Simulation summary

a-SiO2 surface with 4.1 Si-CH3 moieties per nm², one impact of a neutral 25 eV Xe atom, incident along the normal, on a line that passes 0.98 Å from H 1.2 Å above the top and 1.54 Å from H 1.4 Å above the top, slab at 0 K; r2SCAN molecular dynamics (remark: the total energy wasn't well conserved; one trajectory, not a mean; a learned potential made the glass); maximum recoil energy E_r,max of O slab atoms 0.71 eV; maximum recoil energy E_r,max of Si slab atoms 1.33 eV; maximum recoil energy E_r,max of C slab atoms 1.68 eV; maximum recoil energy E_r,max of H slab atoms 0.44 eV